First-principles data

MgZn₇Se₈ [#216], gallium substitutional on zinc, ordered alloy, 24g Wyckoff site, 4-fold Se coordination, average bond length 2.46 Å by HSE06 => closest gallium–selenium distance, charge state +1 2.42 Å, off-center displacement of Ga (charge state +1) 0.00 Å